a Si dangling bond (backed by two Si and one O) near the interface of SiO2 on Si(001), 1.2 Å into the Si from interface 1, total charge 0, reaction: Si• + NH3 → Si-NH2 + H | LC-ωPBE + transition-state theory with a kT/h prefactor (remark: one path at one site in one model; the bonds that change differ from those named; the released atom ends up bonded, not free; only one step of a longer route, starting from an intermediate; the products have a lower arrangement; not checked against measurements) | log10 of the backward rate constant in s⁻¹, including ZPE correction, at 125 °C: 6.8 | log10 of the backward rate constant in s⁻¹, including ZPE correction, at 400 °C: 9.6
SiO2/Si0.5Ge0.5(001) interface with the Si0.5Ge0.5 strained to Si, Si dangling bond (backed by two Si and one Ge, a model of the Pb1 centre) near the interface, 1.0 Å into the Si0.5Ge0.5 from interface 1, total charge 0, reaction: Si• + H2O → Si-OH + H | r2SCAN+rVV10 + transition-state theory with a kT/h prefactor (remark: one path at one site in one model; the released atom ends up bonded, not free; an end point may not be fully relaxed; the products have a lower arrangement; the end differs between HSE06 and r2SCAN; not checked against measurements) | log10 of the backward rate constant in s⁻¹, including ZPE correction, at 125 °C: 2.7 | log10 of the backward rate constant in s⁻¹, including ZPE correction, at 400 °C: 7.1
Ge DB with Ge_2O backbonding near the SiO2/Ge(001) interface, 0.6 Å into the Ge from interface 1, total charge 0, reaction: Ge• + NH3 → Ge-NH2 + H | LC-ωPBE + transition-state theory with a kT/h prefactor (remark: one path at one site in one model; the bonds that change differ from those named; the released atom ends up bonded, not free; not checked against measurements) | log10 of the backward rate constant in s⁻¹, including ZPE correction, at 125 °C: 8.6 | log10 of the backward rate constant in s⁻¹, including ZPE correction, at 400 °C: 10.6
an As dangling bond (backed by one As, one Ga and one In) near the interface of Al2O3 on As-terminated In0.5Ga0.5As(001), 1.4 Å into the In0.5Ga0.5As from interface 2, the lower As-terminated (001) face of In0.5Ga0.5As against Al2O3, total charge 0, reaction: As-H + H2O → As-OH + H2 | RPBE + transition-state theory with a kT/h prefactor (remark: one path at one site in one model; an end point may not be fully relaxed; may include a change elsewhere in the stack; more than one step, with one saddle converged; not checked against measurements) | log10 of the backward rate constant in s⁻¹, including ZPE correction, at 125 °C: 6.9 | log10 of the backward rate constant in s⁻¹, including ZPE correction, at 400 °C: 9.6
V_O near the interface of amorphous HfO2 deposited on monolayer WSe2, 6.3 Å into the amorphous HfO2 from interface 1, total charge 0, reaction: among the atoms of the O vacancy + H2, a step that breaks Hf-O, Hf-O, Hf-O and Hf-H and forms Hf-H and Hf-O | HISS + transition-state theory with a kT/h prefactor (remark: one path at one site in one model; a more direct path may be much lower; not checked against measurements) | log10 of the backward rate constant in s⁻¹, including ZPE correction, at 125 °C: 8.7 | log10 of the backward rate constant in s⁻¹, including ZPE correction, at 400 °C: 10.7
Si DB with Si_2O backbonding near the HfO2/Si(001) interface, 0.4 Å into the Si from interface 1, the upper (001) face of Si against HfO2, total charge 0, reaction: Si-H + H2O → Si-OH + H2 | RPBE + transition-state theory with a kT/h prefactor (remark: one path at one site in one model; more than one step, with one saddle converged; not checked against measurements) | log10 of the backward rate constant in s⁻¹, including ZPE correction, at 125 °C: -13.8 | log10 of the backward rate constant in s⁻¹, including ZPE correction, at 400 °C: -2.6
dangling bond on a silicon atom with two nitrogen and one oxygen nearest neighbors, in the vicinity of the Si2N2O/Si(001) interface, 3.4 Å into the amorphous Si2N2O from interface 2, total charge 0, reaction: Si• + HF → Si-F + H | LC-ωPBE + transition-state theory with a kT/h prefactor (remark: one path at one site in one model; the released atom ends up bonded, not free; an end point may not be fully relaxed; more than one step, with one saddle converged; not checked against measurements) | log10 of the backward rate constant in s⁻¹, including ZPE correction, at 125 °C: -18.0 | log10 of the backward rate constant in s⁻¹, including ZPE correction, at 400 °C: -5.1
a Ga dangling bond (backed by three N) near the interface of Al2O3 on Al0.25Ga0.75N(0001), 0.9 Å into the Al0.25Ga0.75N from interface 1, the Ga face, (0001), of Al0.25Ga0.75N against Al2O3, total charge 0, reaction: among the atoms of Ga-F + H2O, a step that breaks Ga-F, O-Al, Al-F and O-H and forms O-H, Al-O and Al-F | HISS + transition-state theory with a kT/h prefactor (remark: one path at one site in one model; a more direct path may be much lower; not checked against measurements) | log10 of the backward rate constant in s⁻¹, including ZPE correction, at 125 °C: -0.9 | log10 of the backward rate constant in s⁻¹, including ZPE correction, at 400 °C: 5.0
V_O near the interface of amorphous SiO2 deposited on monolayer MoS2, 3.2 Å into the amorphous SiO2 from interface 1, total charge 0, reaction: Si-Si + H2O → Si-OH + H-Si | r2SCAN+rVV10 + transition-state theory with a kT/h prefactor (remark: one path at one site in one model; an end point may not be fully relaxed; may include a change elsewhere in the stack; not checked against measurements) | log10 of the backward rate constant in s⁻¹, including ZPE correction, at 125 °C: -18.3 | log10 of the backward rate constant in s⁻¹, including ZPE correction, at 400 °C: -5.3
regular Ga-O bond near the interface of Al2SiO5 on GaN(0001), 0.1 Å into the amorphous Al2SiO5 from interface 1, the Ga face, (0001), of GaN against Al2SiO5, total charge 0, reaction: Ga-O + H2 → Ga-H + H-O | r2SCAN+rVV10 + transition-state theory with a kT/h prefactor (remark: one path at one site in one model; the products have a lower arrangement; not checked against measurements) | log10 of the backward rate constant in s⁻¹, including ZPE correction, at 125 °C: 10.6 | log10 of the backward rate constant in s⁻¹, including ZPE correction, at 400 °C: 11.8
regular Si-O bond near the interface of HfO2/nitrided SiO2 on Si(001), 1.4 Å into the amorphous SiO2 from interface 2, the first interface of SiO2 with HfO2, total charge 0, reaction: Si-O + H2O → Si-OH + H-O | HSE06 + transition-state theory with a kT/h prefactor (remark: one path at one site in one model; not checked against measurements) | log10 of the backward rate constant in s⁻¹, including ZPE correction, at 125 °C: 7.3 | log10 of the backward rate constant in s⁻¹, including ZPE correction, at 400 °C: 9.8
dangling bond of Ge3≡Ge• type near the Ge(001)/GeO2 interface, 1.5 Å into the Ge from interface 2, total charge 0, reaction: Ge• + NH3 → Ge-NH2 + H | r2SCAN+rVV10 + transition-state theory with a kT/h prefactor (remark: one path at one site in one model; the bonds that change differ from those named; the released atom ends up bonded, not free; an end point may not be fully relaxed; may include a change elsewhere in the stack; not checked against measurements) | log10 of the backward rate constant in s⁻¹, including ZPE correction, at 125 °C: 0.6 | log10 of the backward rate constant in s⁻¹, including ZPE correction, at 400 °C: 5.9